Calculations on a sheet of CoVS2Br2 with DFT (LDA) (remark: doubtful) yield a work function of 5.1 eV.
With revPBE, we obtain for a 2D sheet of YCI a work function of 4.3 eV.
Calculations on a 2D sheet of SnZrSe4 with DFT-PBE yield a work function of 5.7 eV.
With DFT-PBE, we obtain for a 2D sheet of TaO2 a work function of 7.1 eV.
With RPBE, we obtain for a 2D sheet of VNBr (remark: doubtful) a work function of 5.4 eV.
With DFT-r2SCAN, we obtain for a 2D sheet of VMoS4 a work function of 6.1 eV.
Calculations on a 2D sheet of WNCl with DFT-PBE (remark: doubtful) yield a work function of 5.2 eV.
Calculations on a sheet of WNI with MS2 (remark: doubtful) yield a work function of 5.1 eV.